rev-vdW-DF2//r2SCAN+rVV10 run on α-cristobalite SiO2(101) surface carrying 4.9 fluorine atoms per nm² that has then adsorbed 1.2 HF per nm², removal of one surface atom as SiF4(g), surface area of 1.63 nm² per cell (remark: not checked against measurements; a rebuilt layer, which a real surface needn't reach; an upper bound) finished: energy cost of removal at the easiest site found, with any ligands abstracted from the surface = 2.30 eV